{"formula": "Fr2ZrH6", "sg": "P-3m1", "xc": "RS-DDH", "theoretical minimum direct energy gap [eV]": 3.477}